Calculated properties

At the WC level, a neutral tellurium vacancy defect (next to 1 Cd, 2 Mg and 1 Zn) in monoclinic Mg2Cd2ZnTe5 [Cm, #8] (30 atoms per supercell, pure elements as reference) (remark: doubtful: it includes the strain energy of another functional's geometry) shows a defect formation energy of 3.04 eV. According to r2SCAN, a neutral silicon vacancy defect (site 3 of 9) in rhombohedral Si9C [R3m, #160] (40-atom supercell, C-rich conditions) has a defect formation energy of 3.40 eV. According to MACE-MPA-0 (machine-learned potential), neutral aluminum on the gallium site in rhombohedral GaAlO3 [R-3, #148] (40 atoms per supercell, pure elements as reference) has a defect formation energy of -2.83 eV. According to MACE-MPA-0 (machine-learned potential), a neutral nitrogen vacancy defect (next to 1 In and 5 Sc) in orthorhombic ordered Sc0.75In0.25N [Cmmm, #65] (32 atoms per supercell, pure elements as reference) has a defect formation energy of 3.32 eV. According to PET-OMAD-S (machine-learned potential), a neutral ruthenium vacancy defect (14-fold site) in monoclinic Ru3Rh2NiAl6 [C2/m, #12] (24 atoms per supercell, pure elements as reference) has a defect formation energy of 1.34 eV. At the PBE level, a neutral nitrogen vacancy defect (site 2 of 5) in monoclinic Sc2In2GaN5 [Cm, #8] (30 atoms per supercell, pure elements as reference) (remark: doubtful: it includes the strain energy of another functional's geometry) shows a defect formation energy of 2.24 eV. According to r2SCAN, a neutral sulfur vacancy defect in galena (PbS) (32-atom supercell, Pb-rich conditions) has a defect formation energy of 1.06 eV. According to r2SCAN, a neutral cesium vacancy defect in tetragonal CsOs2O6 [I41/amd, #141] (36 atoms per supercell, pure elements as reference) has a defect formation energy of 4.10 eV. According to PBE, a neutral Mo vacancy in WMoN2 [Pmm2] (32-atom cell, from the pure elements) (remark: doubtful: it includes the strain energy of another functional's geometry) has a defect formation energy of -1.98 eV. At the PET-OMat-S (machine-learned potential) level, neutral arsenic on the phosphorus site in orthorhombic Mg3PAs [Pmm2, #25] (30 atoms per supercell, pure elements as reference) shows a defect formation energy of 0.10 eV. According to SevenNet-l3i5 (machine-learned potential), neutral tungsten on the tantalum site in orthorhombic TaW2 [Fmmm, #69] (biaxial ε_∥ = -1.2% in (001) ({110} in cubic indices), 36 atoms/cell, Ta-rich chemical potentials) has a defect formation energy of 0.09 eV. According to LAK, a neutral W-on-Ir antisite in WRuIr2O8 [Cmmm] (24-atom cell, from the pure elements) (remark: doubtful: it includes the strain energy of another functional's geometry) has a defect formation energy of -3.01 eV.